{"formula": "Co3Pd", "sg": "R-3m", "xc": "r2SCAN", "shear modulus [GPa]": 90, "Young's modulus [GPa]": 235}
{"formula": "OsRuLaSi2", "sg": "I-4m2, tetragonal", "xc": "PBEsol", "bulk modulus [GPa]": 144}
{"formula": "Pt4IrCo4", "sg": "C2/m, monoclinic", "xc": "r2SCAN", "bulk modulus [GPa]": 234}
{"formula": "Ru2HfY", "sg": "P4/mmm, tetragonal", "xc": "r2SCAN", "bulk modulus [GPa]": 158}
{"formula": "Al7MgSb8", "sg": "F-43m, cubic", "xc": "r2SCAN", "volume [Å³/atom]": 30.0}
{"formula": "Al2Cd2O5", "sg": "Cc, monoclinic", "case": "(010) face", "xc": "r2SCAN", "surface energy [J/m2]": 1.27}
{"formula": "BiCsTe2", "sg": "P63/mmc, hexagonal", "case": "(10-13) face", "xc": "r²SCAN+rVV10", "surface energy [J/m2]": 0.33}
{"formula": "ordered Mg0.5Hg0.5Se", "sg": "R-3m, rhombohedral", "xc": "r²SCAN+rVV10", "density [g/cm³]": 5.76, "cohesive energy [eV/atom]": 2.75}